Simulation summary

Sc$_{5}$Pd$_{6}$Ag in Immm by r2SCAN -> ε$_{1}$ at 633 nm -3.8, imaginary part of the dielectric function at 633 nm 5.9
Cs2YbBr4 in I4/mmm by r²SCAN shifted to the HSE06 gap with spin–orbit coupling -> refractive index extrapolated to infinite wavelength 1.69, electronic contribution to the dielectric constant 2.86, refractive index at 589 nm 1.75, optical anisotropy Δn in the long-wavelength limit 0.026, birefringence at 589 nm 0.053, direct optical absorption onset E$_{onset}$ at 1 μm⁻¹ 2.60 eV
CrRh$_{4}$Ge$_{2}$ in R$\bar{3}$m by r2SCAN -> partial DOS of Cr 3d states at E$_{F}$ per eV and Cr atom 0.58, partial DOS of Rh 4d states at E$_{F}$ per eV and Rh atom 0.32, partial DOS of Ge 4s states at E$_{F}$ per eV and Ge atom 0.004, partial DOS of Ge 4p states at E$_{F}$ per eV and Ge atom 0.039
Y6C2PS3 in C2/m by r2SCAN -> ρ × λ (worst axis) 38.2 ×10⁻¹⁶ Ω m²